How well do first-principles methods describe α-ThSi2-type LaSi2 (I41/amd)?

### Density
| source | value | notes |
|---|---|---|
| r2SCAN | 4.94 g/cm³ | calculated |
| PBEsol | 5.135 g/cm³ | calculated |
| vdW-DF-cx | 5.09 g/cm³ | calculated |
| PBE | 4.967 g/cm³ | calculated |
| expt. | 5 g/cm³ | tetragonal, ThSi2 type |
| expt. | 5.14 g/cm³ | tetragonal, theoretical density |

### Resistivity at 300 K
| source | value | notes |
|---|---|---|
| r2SCAN | 22.61 μΩ cm | calculated |
| phonons alone in r2SCAN, at 300 K | 22.61 μΩ cm | calculated |
| PBEsol | 20.46 μΩ cm | calculated |
| expt. | 274 μΩ cm | 298 K |

### Formation energy
| source | value | notes |
|---|---|---|
| PET-OMat-S (machine-learned potential) | -0.66 eV/atom | calculated |
| revPBE+D3 | -0.759 eV/atom | calculated |
| r2SCANh | -0.717 eV/atom | calculated |
| vdW-DF2 | -0.44 eV/atom | calculated |
| vdW-DF-cx | -0.718 eV/atom | calculated |
| PBEsol | -0.727 eV/atom | calculated |
| LDA | -0.717 eV/atom | calculated |
| PBE | -0.665 eV/atom | calculated |
| r2SCAN | -0.705 eV/atom | calculated |
| HSE06+D3 | -0.807 eV/atom | calculated |
| rev-vdW-DF2 | -0.675 eV/atom | calculated |
| HSE06 | -0.709 eV/atom | calculated |
| LAK | -0.575 eV/atom | calculated |
| PBE0 | -0.706 eV/atom | calculated |
| expt. | -44.4 kcal/mol, or -0.642 eV/atom | formation enthalpy, 298 K |
| expt. | -183 kJ/mol, or -0.633 eV/atom | formation enthalpy, 298 K |